With MACE-MPA-0 (machine-learned potential), we obtain for monoclinic Ta2Ru2IrCo3 (C2/m) a ΔHf of -0.26 eV per atom. Calculations on rhombohedral HfZr4O10 (R-3m) with DFT (PBE) yield a ΔHf of -3.38 eV per atom. With DFT-LDA, we obtain for orthorhombic CdZn3O4 (Amm2) (remark: doubtful: it includes the strain energy of another functional's geometry) a ΔHf of -1.50 eV per atom. Calculations on orthorhombic BaCaHf2O6 (Imm2) with DFT (PBE) yield a ΔHf of -3.35 eV per atom. With DFT-LDA, we obtain for Ti6FeTeS (P-6) (remark: doubtful: it includes the strain energy of another functional's geometry) a ΔHf of -0.71 eV per atom. Calculations on Ca2OF2 (Cmmm) with DFT (PBEsol) yield a ΔHf of -3.31 eV per atom. Calculations on trigonal WCoGe (P3_112) with MACE-MPA-0 (machine-learned potential) yield a ΔHf of 0.11 eV per atom. With PET-OMat-S+D3(BJ) (machine-learned potential), we obtain for cubic Zn4TeSe3 (P-43m) a ΔHf of -0.57 eV per atom.